DFT results

[PET-OMat-S (machine-learned potential)] PbSnSSe (11-20) in No. 160, 6.3 Å slab: surface energy = 0.4 J/m2